compound; space group; functional; result
Y2MgAu3; P-3m1; r2SCAN; "number of electrons in occupied 4d states per Y atom 2.3; centroid of the occupied Y 4d PDOS (E_F = 0) -2.71 eV; number of electrons in occupied 5d states per Au atom 9.6; centroid of the occupied Au 5d PDOS (E_F = 0) -4.98 eV"
Ag1 Ga11 In17; No. 8; r2SCAN; "number of electrons in occupied 4s states per Ga atom 1.2; centroid of the occupied Ga 4s PDOS (E_F = 0) -5.70 eV; number of electrons in occupied 4p states per Ga atom 2.0; centroid of the occupied Ga 4p PDOS (E_F = 0) -3.66 eV"
C2H6N10; No. 2; r2SCAN+rVV10 shifted to the HSE06 gap; "RI (long-wavelength limit) 1.69; clamped-ion dielectric permittivity ε(∞) 2.85; index of refraction at 589 nm 1.71; Δn(λ → ∞) 0.346; 589 nm birefringence 0.365; Abbe no. 44"
Ag1 Sc2 Zn3; No. 69; r2SCAN; (ρλ)_max (worst transport axis) 17.6 ×10⁻¹⁶ Ω m²
C10H18O5; No. 5; r2SCAN+rVV10; "electron effective mass m_n* (density of states) 2.1 mₑ; 300 K effective density of conduction-band states N_C 7.4e+19 cm⁻³; energy distance from the lowest conduction band to the next 0.83 eV; hole DOS effective mass 21 mₑ; effective DOS N_v (T = 300 K) 2.4e+21 cm⁻³; energy separation between the two highest valence bands 0.01 eV"
Cd2(C4O4)(OH)2; No. 61; r2SCAN+rVV10; "C11 80.0 GPa; C12 51.2 GPa; C13 42.9 GPa; C22 99.5 GPa; C23 53.1 GPa; C33 63.0 GPa"
Y6ZnGa2; Immm; r2SCAN; "ε_2^inter(3 eV) 8.5; ε_2^inter(5 eV) 6.3"
Al3 Sc2 Zn3; No. 47; r2SCAN; "volume-normalized absorption cross section of a small nanosphere in water (400–700 nm) 15 μm²/μm³; volume-normalized absorption cross section of a small nanosphere in water (700–1350 nm) 5.8 μm²/μm³"